Computed values

| Compound | Symmetry | Case | Method | Remark | Result |
|---|---|---|---|---|---|
| cubic AgAuSn (110) surface | F-43m | 13.6 Å film | SevenNet-l3i5 (machine-learned potential) | - | surface energy γ 0.50 J/m² |
| Mn2Ga2Se5 | - | silicon dopant on a gallium site (Si(Ga)) in a sheet, 12.5% Si | DFT (r2SCAN) | not the ground state | z_max − z_min of the atomic positions 12.72 Å; average distance from the dopant site to its 4 nearest neighbors 2.356 Å; relative change in area per atom 0.979 % |
| tetragonal magnesium cyanamide (MgCN2) | I-42d | (110) surface, 15.8 Å film | HISS | doubtful: the cells may differ in a second way, such as a distortion that only some of them made, so their differences needn't come from the stated change | calculated bandgap 5.96 eV |
| tetragonal Ta4IrCo (101) surface | P4/mcc | 3.9 Å film | DFT (r2SCAN) | - | density of states N(E) averaged over approximately E_F ± 0.2 eV 1.117 states/eV per atom |
| Ti2CrIr | P4/mmm | Mn substituting for Cr, 25% Mn | DFT (PBEsol) | - | lattice parameter a 4.295 Å; c-axis lattice parameter 3.005 Å; average distance from the dopant site to its 8 nearest neighbors 2.616 Å; lattice volume change on a per-atom basis -0.421 % |
| rhombohedral Ca2Pt3Cu | R-3m | manganese dopant on a copper site (Mn(Cu)), 1 in 4 | DFT (PBEsol) | - | density of states N(E) averaged over approximately E_F ± 0.4 eV 0.514 states/eV per atom; spin polarization P close to the Fermi level 2.03 %; total magnetic moment per cell 3.813 μ_B; max. atomic spin moment m_s 3.470 μ_B |
| hexagonal Hf5CuSb3 | P63/mcm | silicon dopant on an antimony site (Si(Sb)), 1 in 12 | HISS | - | density of states N(E) averaged over approximately E_F ± 0.4 eV 0.427 states/eV per atom |
| tetragonal CoPd2Al3 | P4/mmm | - | DFT (r2SCAN) | - | lattice parameter a 2.930 Å; c-axis lattice parameter 9.294 Å; ρ 7.339 g/cm3; average nearest-neighbor distance 2.562 Å; minimum nearest-neighbour distance 2.479 Å |